Compound & Space group & System & Method & Result \\
\hline
ThHf₂O₆ & P3̄1m & O-site N, x_N = 16.7% & DFT-r2SCAN & unit cell dimension a 5.494 Å; cell parameter along the c axis 4.961 Å; average nearest-neighbor distance at the 3-coordinate dopant site 2.258 Å; ΔV/V (per-atom volumes) 2.163 % \\
Li₄Mg₂Ag₈ZnCd & P2/m & - & SevenNet-0 (machine-learned potential) & incompressibility 56 GPa \\